According to r2SCAN, LiAgBiAsO6 (R3) (remark: doubtful: the cell and its end members may not have kept one structure) has an E_mix (ref. Ag2BiAsO6 and Li2BiAsO6, both C2) of 17.76 meV per atom.